Calculations on Pd1 Ru1 Sb1 Te3 (P21) (slab: large) with DFT-r2SCAN (remark: −3.41 eV on another face) yield an OH adsorption energy minus OOH adsorption energy with the r2SCAN meta-GGA functional of -3.16 eV.